| Formula | Symmetry | Method | Formation energy from the elements [eV/atom] |
|---|---|---|---|
| V2O(PO4) | I41/amd, tetragonal | r²SCAN+U | -2.5 |
| ScZr7Ru | R3, rhombohedral | r²SCAN | -0.1 |